{"formula": "LaRu₂Sb₂", "sg": "I4/mmm", "xc": "r2SCAN", "density of states at the Fermi energy [per eV per atom]": 0.44}
{"formula": "PtAu₃", "sg": "P6̄m2", "xc": "r2SCAN", "modulus of rigidity (G) [GPa]": 35.3, "Young's modulus of elasticity [GPa]": 99.4, "negative ratio of transverse to axial strain": 0.41, "density [g/cc]": 19.3, "bulk modulus B [GPa]": 177, "A^U": 1.4}
{"formula": "HgNpCl₃", "sg": "P1̄", "xc": "r2SCAN+rVV10", "occupied Cl 3p band center relative to the valence band maximum [eV]": -3.72}
{"formula": "AmHg₂Cd", "sg": "Fm3̄m", "xc": "r2SCAN", "N(EF) including spin-orbit coupling [per eV per atom]": 0.62}
{"formula": "InAsTe3", "sg": "P21/m", "xc": "r2SCAN+rVV10", "arsenic 4p occupation number per atom": 3.0, "DOS-weighted average of E − EF over occupied As 4p states [eV]": -3.90, "tellurium 5s occupation number per atom": 1.8, "DOS-weighted average of E − EF over occupied Te 5s states [eV]": -10.77, "tellurium 5p occupation number per atom": 4.2, "DOS-weighted average of E − EF over occupied Te 5p states [eV]": -2.35}
{"formula": "Sc₆GaP₂Se₃", "sg": "C2/m", "xc": "r2SCAN", "absorption cross section per particle volume (C_abs/V) for a small sphere immersed in water, 400 to 700 nm [μm²/μm³]": 17, "absorption cross section per particle volume (C_abs/V) for a small sphere immersed in water, 700 to 1350 nm [μm²/μm³]": 9.3}
{"formula": "ScHfNi2Sn2", "sg": "P3m1", "xc": "r2SCAN", "ρλ figure of merit along the worst transport axis [×10⁻¹⁶ Ω m²]": 26.2}
{"formula": "Li₄PbSnO₆", "sg": "C2", "xc": "r2SCAN", "cell volume per atom [Å³/atom]": 10}
{"formula": "La4YAg5", "sg": "P4/mmm", "xc": "r2SCAN", "second-order elastic constant C11 [GPa]": 74.2, "second-order elastic constant C12 [GPa]": 46.1, "second-order elastic constant C13 [GPa]": 49.2, "second-order elastic constant C33 [GPa]": 81.1, "second-order elastic constant C44 [GPa]": 23.1, "second-order elastic constant C66 [GPa]": 25.5}
{"formula": "YSc₄Cu₅", "sg": "P4/mmm", "xc": "r2SCAN", "absorption cross section per particle volume (C_abs/V) for a small sphere immersed in water, 400 to 700 nm [μm²/μm³]": 27, "absorption cross section per particle volume (C_abs/V) for a small sphere immersed in water, 700 to 1350 nm [μm²/μm³]": 8.4}
{"formula": "AcSc(BO3)2", "sg": "R-3", "xc": "r2SCAN", "cell volume per atom [Å³/atom]": 12}
{"formula": "KSb(SO₄)₂", "sg": "P2₁/c", "xc": "r2SCAN", "average K Bader charge [e]": 0.91, "average Sb Bader charge [e]": 2.14, "average S Bader charge [e]": 4.04, "average O Bader charge [e]": -1.39}
{"formula": "Sc₂NiIr", "sg": "P4/mmm", "xc": "r2SCAN", "absorption cross section per particle volume (C_abs/V) for a small sphere immersed in water, 400 to 700 nm [μm²/μm³]": 21, "absorption cross section per particle volume (C_abs/V) for a small sphere immersed in water, 700 to 1350 nm [μm²/μm³]": 6.4}
{"formula": "Li3BN2", "sg": "P42/mnm", "xc": "r2SCAN", "ab-plane hole mass [mₑ]": 0.99}
{"formula": "Y₂ScMg₃", "sg": "P4/mmm", "xc": "r2SCAN", "yttrium 4d occupation number per atom": 2.5, "DOS-weighted average of E − EF over occupied Y 4d states [eV]": -1.10, "scandium 3d occupation number per atom": 2.0, "DOS-weighted average of E − EF over occupied Sc 3d states [eV]": -0.88}
{"formula": "cadmium pyroborate (Cd₂B₂O₅)", "sg": "P1̄", "xc": "r2SCAN + SOC", "SOC-induced valence-band spin splitting [meV]": 0.00, "valence-band linear Rashba/Dresselhaus spin-splitting coefficient [eV Å]": 0.00, "energy separation of the spin-split conduction bands [meV]": 0.00, "spin-splitting coefficient α for conduction electrons [eV Å]": 0.00}